hexagonal La6RuGa2 in P-62m by r2SCAN → mass density 6.81 g/cm³, cohesive energy (E_coh) 4.36 eV atom⁻¹, N(E_F) 0.934 per eV per atom
hexagonal Mn5Ge3 in P63/mcm by revTPSS → mass density 7.74 g/cm³, N(E_F) 0.60 per eV per atom
CdZn4Te4S in Imm2 by DD-RSH-CAM with spin-orbit coupling → theoretical difference between the lowest direct and fundamental band gaps (E_dir − E_g) in DD-RSH-CAM 0.00 eV
monoclinic MgSc4Al6O16 in P2/c, neutral V(O), oxygen-rich environment by r2SCAN → formation energy 6.70 eV
Nb3Sb4Te3 in Im-3m by r2SCAN → shear modulus G 31 GPa, E-modulus 83 GPa
cubic Sc3InN4 in Pm-3m by HSE06 → theoretical smallest direct band-gap energy E_g,dir 1.80 eV
monoclinic K3Na2Ag3Sn4O12 in C2/m, Pd(Ag) by r2SCAN, against HSE06's band edges → donor energy level below the bottom of the conduction band 1.84 eV, acceptor transition level relative to the valence band maximum 2.07 eV, trap depth of the deepest defect level, relative to the nearest band edge 0.66 eV, defect luminescence band maximum 1.52 eV, classical capture barrier 1.82 eV
orthorhombic AlBO3 in Pnma by r2SCAN → E_f -2.91 eV atom⁻¹
triclinic NaV2O5 in P-1 by r2SCAN → signed distance to the hull of all other phases (positive above) 8 meV/atom
tetragonal CsAgIn4 in P4/nmm by r2SCAN+rVV10 → bulk modulus K 24 GPa
monoclinic Be3Ga4AlSi3BN12 in Pc by HSE06 → net magnetization 0.00 Bohr magnetons per atom
rhombohedral C49O in R3m by HSE06 → net magnetization 0.00 Bohr magnetons per atom
orthorhombic YScSeS2 in Pnma by r2SCAN → net magnetization 0.00 Bohr magnetons per atom
orthorhombic Zn2GaGeSiAs5 in C2221 by G0W0 with spin-orbit coupling → theoretical electronic band gap 1.50 eV
orthorhombic Sc37Si30S7 in Amm2 by r2SCAN (remark: the magnetic order is undecided) → net magnetization 0.01 Bohr magnetons per atom
Mg2VO5 in Pnnm, (101) surface, on: anion by r2SCAN+U → adsorption energy of atomic hydrogen on a surface anion -2.83 eV
monoclinic Er3Ru2GaGe2 in C2/m by r2SCAN → mean atomic volume 19.5 Å3/atom
monoclinic CuV2O6(20-1) surface in P21/c by r2SCAN → E_surf 0.60 J m-2
rhombohedral Ir4Sb5Te3 in R3 by r2SCAN → net magnetization 0.00 Bohr magnetons per atom
orthorhombic CsCuS in Cmcm by rev-vdW-DF2 → theoretical electronic band gap 1.61 eV
triclinic AgHgI2 in P-1 by HSE06+D3 → E_f -0.28 eV atom⁻¹
orthorhombic CsNaCuTaTe2Se2 in Ama2 by HSE06 → theoretical electronic band gap 2.26 eV
Zn16Ge7Te32 in P-42m, no spin by r2SCAN+rVV10 → E_f -0.29 eV atom⁻¹
monoclinic W2SiS6 in P2 by an optimally tuned hybrid (PBE-based, with a spin-orbit correction) → theoretical E_g^dir − E_g (optimally tuned hybrid) 0.00 eV
Cu3PSe3S in Pmn21 by HSEsol → net magnetization 0.00 Bohr magnetons per atom
orthorhombic W3BeB3 in Cmcm by r2SCAN → net magnetization 0.00 Bohr magnetons per atom
cubic PtGeTe in P213, elements: metals by r2SCAN+rVV10 → formation energy E_f of the most favorable swap defect between two different elements 0.58 eV
half-Heusler HfPdSn by HSE06 → theoretical electronic band gap 0.58 eV
TaAgAl in Cmme by r2SCAN → mass density 10.41 g/cm³, signed distance to the hull of all other phases (positive above) 68 meV/atom, cohesive energy (E_coh) 4.96 eV atom⁻¹, N(E_F) 0.33 per eV per atom
tetragonal MgPdAu6(001) surface in I4/mmm by RPBE → hydrogen adsorption energy calculated with the RPBE functional 0.20 eV, CO adsorption energy (RPBE) -0.20 eV, RPBE adsorption energy of H relative to that of CO 0.40 eV
rhombohedral CsTiTe2 in R-3m, without spin polarization by r2SCAN+rVV10 → mean atomic volume 32.0 Å3/atom
tetragonal MgPt in P4/mmm by r2SCAN → bulk modulus K 138 GPa